Task: estimate the MACE-MPA-0 (machine-learned potential) result for Ag substituting for Cu (AgCu) (next to 3 Au, 5 In and 6 Ni) in Ni5AuCu2In4 in P3m1 (1/6 substitution).
Answer: ΔE_sub 0.18 eV

Task: estimate the DFT-HSE06 result for Br substituting for O (BrO) (site 3 of 8) in silicon(IV) oxide in P1 (1/32 substitution) (remark: doubtful: it includes the strain energy of another functional's geometry).
Answer: ΔE_sub 5.58 eV

Q: What does r²SCAN+D3(BJ)-ATM give for Bi substituting for Ca (BiCa) in CaTi2O4 in Cmcm (1/6 substitution)?
A: The ΔE_sub is 7.10 eV.

Q: What does DFT-PBEsol give for Sn substituting for Ge (7-fold site) in ZrNi2Ge3 in I4/mmm (1 in 12)?
A: The ΔE_sub is 0.58 eV.

Task: estimate the PET-OMat-S (machine-learned potential) result for vanadium substituting for Cd in wurtzite-stannite Cu2CdSiS4 (1/4 substitution).
Answer: ΔE_sub 0.62 eV

Q: What does rev-vdW-DF2 give for Nb substituting for Hf (NbHf) in Sc3HfPd4 in R-3m (1/4 substitution) (remark: doubtful: it includes the strain energy of another functional's geometry)?
A: The ΔE_sub is 1.60 eV.

Q: What does DFT (LDA) give for Lu substituting for Ti (LuTi) in TiCoSi in P31m (1/9 substitution) (remark: doubtful: it includes the strain energy of another functional's geometry)?
A: The ΔE_sub is 0.76 eV.

Q: What does DFT-r2SCAN give for Pb substituting for Ga in VNiGa in P-6m2 (1 in 12)?
A: The ΔE_sub is 2.32 eV.

Q: What does PET-OMAD-S (machine-learned potential) give for Cd substituting for Ca (CdCa) in Ca4GeP in P4/mmm (1/16 substitution)?
A: The ΔE_sub is 0.89 eV.

Task: estimate the HSE06+D3(BJ) result for Bi substituting for Sb (BiSb) (site 6 of 6) in Sb6Se2Te7 in P1 (1/12 substitution).
Answer: ΔE_sub -0.32 eV

Task: estimate the DFT-HSE06 result for P substituting for S (PS) (site 1 of 6) in Cd7HgS6Te2 in P3m1 (1/18 substitution) (remark: doubtful: it includes the strain energy of another functional's geometry).
Answer: ΔE_sub 2.48 eV

Task: estimate the rVV10 result for Se substituting for Te (SeTe) (site 3 of 3) in SnPt3S5Te3 in P1 (1/6 substitution).
Answer: ΔE_sub -0.13 eV

Task: estimate the PET-OMat-S (machine-learned potential) result for Co substituting for Ta (CoTa) (4-fold site) in Ta5B2P in Fmmm (1/20 substitution).
Answer: ΔE_sub 0.25 eV

Task: estimate the DFT-PBEsol result for Si substituting for Al (SiAl) in Rh2NiAl in P4/mmm (1/8 substitution).
Answer: ΔE_sub -0.09 eV

Task: estimate the r²SCAN+SOC result for Se substituting for S in Y8BTe4S3 in R-3m (1 in 6) (remark: doubtful: it includes the strain energy of another functional's geometry).
Answer: ΔE_sub 0.53 eV

Q: What does DFT-r2SCAN give for Sn substituting for Si (site 2 of 3) in CoSi4 in P3121 (1 in 24)?
A: The ΔE_sub is 0.81 eV.

Task: estimate the DFT-HSE06 result for Co substituting for Cu in Mn2Pd5Cu in I4/mmm (1 in 4).
Answer: ΔE_sub -0.48 eV

Task: estimate the DFT-r2SCAN result for Se substituting for Te in Bi2O2Te in I4/mmm (1 in 5).
Answer: ΔE_sub -0.37 eV

Task: estimate the DFT-PBEsol result for O substituting for P (OP) in Ba2MgP2 in Ibam (1/12 substitution) (remark: doubtful: it relaxed to a cell whose proportions differ from the given one's by over 8%).
Answer: ΔE_sub -1.50 eV

Task: estimate the rVV10 result for Ag substituting for Mg (6-fold site) in CaMg4Rh in Pmma (1 in 16) (remark: doubtful: it includes the strain energy of another functional's geometry).
Answer: ΔE_sub 0.01 eV

Task: estimate the WC result for Na substituting for Zr (NaZr) (site 1 of 4) in Zr5Te6 in P-3m1 (1/15 substitution) (remark: doubtful: it includes the strain energy of another functional's geometry).
Answer: ΔE_sub 1.59 eV

Task: estimate the DFT-PBEsol result for N substituting for Te (NTe) in palladium ditelluride in P-3m1 (1/18 substitution).
Answer: ΔE_sub 4.04 eV

Task: estimate the DFT-r2SCAN result for Ga substituting for In (GaIn) in LaCuIn in P31m (1/9 substitution).
Answer: ΔE_sub 0.11 eV

Q: What does DFT-HSE06 give for Fe substituting for Pt (FePt) in PtAuAgZn in P4mm (1/8 substitution)?
A: The ΔE_sub is 0.75 eV.

Task: estimate the MACE-MPA-0 (machine-learned potential) result for Cu substituting for Ag (CuAg) in NaAg3S2 in Fd-3m (1/12 substitution).
Answer: ΔE_sub -0.12 eV

Task: estimate the DFT-r2SCAN result for Cd substituting for Al in In2Al in C2/c (1 in 8).
Answer: ΔE_sub -0.06 eV

Task: estimate the r²SCAN+D4 result for Sb substituting for Se (SbSe) in Cd3S2Se in Fdd2 (1/4 substitution).
Answer: ΔE_sub 2.58 eV

Q: What does DFT-PBEsol give for Ru substituting for Rh (Ru_Rh) in V7Rh in Im-3m (1/4 substitution)?
A: The ΔE_sub is 0.09 eV.

Task: estimate the PET-OMat-S+D3(BJ) (machine-learned potential) result for Te substituting for Bi (TeBi) (site 2 of 2) in RbKSn2Bi2 in P3m1 (1/8 substitution).
Answer: ΔE_sub -0.45 eV

Task: estimate the DFT-PBEsol result for Co substituting for Cu (CoCu) (site 1 of 3) in Mg2HfCu9 in R-3m (1/36 substitution).
Answer: ΔE_sub 0.51 eV

Task: estimate the DFT-r2SCAN result for As substituting for Cr in C15 NbCr2 in Fd-3m (1 in 16).
Answer: ΔE_sub -1.71 eV

Q: What does optB86b-vdW give for Bi substituting for Ag (BiAg) in wurtzite-stannite Ag2HgSnSe4 (1/8 substitution) (remark: doubtful: it includes the strain energy of another functional's geometry)?
A: The ΔE_sub is 0.45 eV.